First-principles data

orthorhombic YCd3 intermetallic in Cmcm, r2SCAN structure, axes c < a < b by LAK → average Fermi velocity 7.06 ×10⁵ m/s
the gas-phase reaction AlMe2(OiPr) + NH3 → AlMe2(NH2) + iPrOH by PBE0-D3(BJ) (remark: not checked against measurements; the saddle lies below the separated products; the reactants first form a complex; the barrier from the reactants' complex may be much higher) → single-step enthalpy barrier at 298 K from separated reactants -35.6 kJ mol⁻¹, entropy of activation at 298 K and 1 bar (elementary step, from separated reactants) -166 J/(mol K)
wurtzite ZnO in P63mc, Si on Zn's site, in the growth that favours it most, with chemical potentials relative to the elements of -2.73 eV for Si and 0 eV for Zn by r2SCAN with HSE06 band edges + a hydrogenic model with r2SCAN's band mass (remark: not checked against measurements) → defect formation energy of the +1 charge state for EF at the valence band edge -1.75 eV, defect formation energy of the 0 charge state for EF at the valence band edge 0.76 eV
cleavage of nitrogen from surface-bound CH2N, with CH2 and N both staying adsorbed, on θ-CuAl2(001) terminated by aluminum by rev-vdW-DF2 → breaking C-N bond distance at the TS 2.20 Å, modulus of the imaginary harmonic frequency of the transition structure on a rigid slab 374 cm-1, total net Bader charge of the adsorbed species in the TS geometry -2.78 e, ZPE correction to Ea,fwd -0.09 eV
hydroxylated m-ZrO2(-111), bridging OH coverage 4.5 nm⁻², reaction O-H* + Ru(EtCp)2 → O-Ru(EtCp)* + EtCpH (Ru(EtCp)2 = bis(ethylcyclopentadienyl)ruthenium) at a full inhibitor layer of 3-hexyne (bound by hexyne + H* → C6H11*; 3.0 per nm²), less one molecule per cell,, 1.33 nm² cell, gas at 10 Pa by transition-state theory on r2SCAN+rVV10 (remark: not checked against measurements; the reference layer relaxed to a lower form; with estimated vibrations) → activation energy for reaction out of the adsorbed state from the Arrhenius equation at 250 °C 2.00 eV, log10 of the attempt frequency for reaction from the adsorbed state in s⁻¹ at 250 °C 12.5, log10 of the rate constant from the adsorbed state in s⁻¹ at 250 °C -6.8, log10 of the back-reaction rate constant in s⁻¹ at 250 °C 12.1, Arrhenius activation energy for desorption of the gaseous product at 250 °C 1.13 eV, log10 of the frequency factor for desorption of the gaseous product in s⁻¹ at 250 °C 20.0
bare AlN(10-10) surface, surface Al atom (bonded to 4 N, and to Al of the adsorbate; 1.0 Å below the adsorbate-free surface's top heavy atom) beside reacted AlMe2Cl (split into CH3AlCl (on Al and N) and CH3 (on Al)), coverage 1.08 per nm² by r2SCAN ΔSCF on r2SCAN+rVV10 geometries (remark: its lab check passed, but had no case like this; other products may be lower) → Al 2p3/2 binding energy shift relative to the substrate peak 0.17 eV, initial-state contribution to the substrate-referenced aluminum 2p3/2 binding-energy shift 0.13 eV, final-state component of the Al 2p3/2 CLS (referenced to the substrate line) 0.04 eV
CH3Cl on Si-terminated TaSi2(10-12) by r2SCAN+rVV10//rev-vdW-DF2 (remark: the same calculation in rev-vdW-DF2 missed its lab check) → energy of adsorption (negative = exothermic) -0.40 eV, formation energy taking CH4(g), HCl(g) and H2(g) as reference states 0.54 eV
a single Cu adatom at a B step (with a triangular microfacet), with In in every second site of its edge, of Cu(111) by DFT (PBEsol) (remark: the same calculation in r2SCAN+rVV10 missed its lab check on metal adatoms; the adatom is metastable, as it's lower once it enters or rearranges the surface; the added element's arrangement is assumed) → atomic adsorption energy at the ascending step edge, relative to the free atom (negative if bound) -3.723 eV
first intermediate in the aqueous cleavage of the Si-O bond of Si(OSiH3)(OH)2-OSiH3 (a cluster model of SiO2) by HF with H3O⁺, 3 further explicit waters, etchant at 1 mol/L, its parts already together, associative path; at this point: adduct by ωB97M-V/SMD//B3LYP-D4 → Wiberg index of the scissile Si–O bond to the leaving group 0.70, charge of the central Si in Knizia's intrinsic atomic orbital scheme 1.93 e, partial charge on the leaving oxygen from intrinsic atomic orbital analysis -1.02 e, new-bond Si–F Wiberg index 0.51
bond-breaking step MoCl5* → MoCl4* + Cl* on oxygen-precovered molybdenum (110), 6.2 O nm⁻², 1.12 nm² cell by rev-vdW-DF2 (remark: this method missed its lab check on clean surfaces' barriers; the saddle has no imaginary mode on a rigid slab; the layer rearranges into a higher form than its reference, and a lower one may exist; the clean surface's value is doubtful) → ΔEa,app (covered − clean), with gas-phase reference states 1.11 eV
reaction 1/2 [RuF5]2(g) + 5/4 CH3OH(g) → Ru(s) + 5/4 CO(g) + 5 HF(g) by rev-vdW-DF2 (remark: this method missed its lab check, putting depositions too far uphill) → ΔEel for the reaction -1.50 eV, free energy of reaction, ΔGr, at 200 °C and a partial pressure of 1 bar for each gas -4.76 eV, free energy of reaction, ΔGr, at 300 °C and a partial pressure of 1 bar for each gas -5.38 eV, free energy of reaction, ΔGr, at 400 °C and a partial pressure of 1 bar for each gas -6.01 eV
the gas-phase dissociative ionization e⁻ + PdCp(allyl) → Pd(allyl) + Cp⁺ + 2 e⁻ by r2SCAN-D4//ωB97X-D3(BJ) (remark: not checked against measurements) → thermochemical onset at 0 K 11.44 eV
α-cristobalite SiO2(101) with 4.9 Q³ silanols/nm², surface O atom (bonded to Si, and to Hf of the adsorbate; 0.3 Å below the adsorbate-free surface's top heavy atom) beside the adsorbed product of the step O-HfI3* + NH3 → O-HfI2(NH2)* + HI (earlier: HfI4 binds at O-H and loses I as HI), coverage 0.61 per nm² by r2SCAN on r2SCAN+rVV10 geometries (remark: the product may have lower forms) → Bader charge on O in the ground state -1.44 e, Bader charge of O with the core hole (hole charge included) -0.83 e
reaction Ti(N(CH3)2)4* + H* → Ti(N(CH3)2)3* + HN(CH3)2* on Al-terminated Al3Ti(110) by harmonic transition-state theory on optB88-vdW//rev-vdW-DF2 (remark: the same calculation in rev-vdW-DF2 missed its lab check on barriers; only an estimate, as no saddle converged) → log₁₀(k1/s⁻¹), forward step, per site with θ = 1 for each adsorbed reactant, T = 200 °C 3.8, log₁₀(k1/s⁻¹), forward step, per site with θ = 1 for each adsorbed reactant, T = 300 °C 5.6, log₁₀(k1/s⁻¹), forward step, per site with θ = 1 for each adsorbed reactant, T = 400 °C 6.8, lg(k_rev/s⁻¹) at 300 °C, site-normalised, unit coverages -4.1
cyclo[CCCHCHCH](ads) → CHCHCHCC(ads) on the Si-terminated (10-12) surface of NbSi2 by optB88-vdW//rev-vdW-DF2 (remark: the same calculation in rev-vdW-DF2 missed its lab check; the surface itself rearranges) → forward activation barrier from the adsorbed reactant 1.74 eV
SiH2(OH)-Si(GeH3)3(aq), before any attack on the bond shown by the dash by ωB97M-V/SMD//B3LYP-D4 → Wiberg bond index (WBI) for the Si-Si bond to the departing group 0.95, charge of the central Si in Knizia's intrinsic atomic orbital scheme 0.90 e, partial charge on the leaving silicon from intrinsic atomic orbital analysis -0.11 e, HOMO energy -9.312 eV, LUMO eigenvalue (state may have diffuse character) 0.725 eV
a-InGaZnO4 obtained at a quenching rate of 270 K ps⁻¹, Ga atom (bonded to 4 O at 1.84 to 1.87 Å) (the higher in coupling of 2 such), defect-free, quenched sample 2 by HSE06 on r2SCAN geometries (remark: such values missed their lab check; a learned potential made the glass) → ⁷¹Ga C_Q 8.4 MHz
amorphous oxide of Ga and Zn in the atomic ratio 1:2, O atom (of a hydroxyl; neighbours Ga at 1.85 Å (which has 4 O), Zn at 1.97 Å (4 O); H at 1.010 Å; 1.01 Å from the defect) at interstitial H (charge -1; as a hydroxyl; nearest metals Zn at 2.4 Å, Ga at 2.4 Å, Zn at 2.4 Å, Zn at 2.7 Å and Zn at 2.7 Å) by HSE06 ΔSCF on r2SCAN geometries (remark: a learned potential made the glass; metals trap two of the electrons, and in HSE06 such forms are almost never as stable as charge +1; without the cell's charged background, about 0.2 eV higher per unit of positive charge) → O 1s chemical shift in binding energy, referenced to the average of all O sites in the defect-free film 0.74 eV
H3PO4-mediated Si–O bond hydrolysis in Si(OSiH3)(OH)F–OSiH3 (SiO2 cluster model) in water, 3 further explicit waters, etchant at 1 mol/L, associative path by PBE0-D3(BJ)/SMD//B3LYP-D4 (remark: this method missed its lab check; the change with temperature is unreliable) → log10 k (Eyring, per bond, k in s⁻¹, 80 °C, 1 M etchant) 1.5, log10 k (Eyring, per bond, k in s⁻¹, 160 °C, 1 M etchant) 1.5
gaseous Cu(hfac)2(py), hfac: hexafluoroacetylacetonato, py: pyridine by PBE0-D3(BJ) → shortest Cu-O distance, centre to ligand 1.937 Å, longest Cu–O coordination distance at the Cu center 2.178 Å, d(Cu-N), centre to ligand 2.011 Å, intrinsic atomic orbital partial charge on the central copper 1.31 e, q(Cu) of the central atom from Bader analysis 1.28 e
hydrogen-terminated silicon (111) with one Si-H bond per top-layer atom, etch step (*Si)Si(OH)3 + HCl(g) → *SiH + SiCl(OH)3(g) (HCl breaking the last Si-Si back bond), 1.15 nm² cell by HSE06-D3(BJ)//r2SCAN+rVV10 with a CCSD(T) cluster correction (remark: r2SCAN+rVV10 missed its lab check on barriers) → E(TS) − E(adsorbed reactants) 1.57 eV, ETS (relative to separated reactants) 1.24 eV, Ea,rev (from adsorbed products) 2.26 eV
Mg-segregated Mo(110)/Ru(0001) coincidence interface, one solute atom per 1.05 nm², matched at 15:16 surface cells, rotated by 24.7°, Ru strained by 3% and 0.9% by DFT (r2SCAN) (remark: this method missed its lab check; an idealized interface, with no sites tried inside the Ru) → change in ideal work of separation per segregant atom, Rice-Wang thermodynamic model, segregant on the Ru fracture surface (negative if embrittling) -1.18 eV, W_sep(segregated) − W_sep(clean), solute on the Ru free surface -0.18 J/m^2
monoclinic hafnium(IV) oxide, point defect Si(Hf), charge -1, C1 symmetry by RPBE at r2SCAN's lattice → mean separation of the defect's silicon atom from 3 neighbouring oxygen atoms 1.705 Å
amorphous mixed oxide of indium, gallium and zinc in the atomic proportions 1:3:6, O atom (bonded to 4 Zn; 2.65 Å from the defect) at an O vacancy holding one H (charge +1; as H on metal; the missing O was bonded to 2 Ga and 2 Zn; nearest metals Ga at 1.8 Å, Ga at 2.3 Å, Zn at 2.3 Å, Zn at 2.5 Å and Zn at 3.2 Å) by HSE06 on r2SCAN geometries (remark: such values missed their lab check; a learned potential made the glass) → C_Q (e²qQ/h) of ¹⁷O -2.47 MHz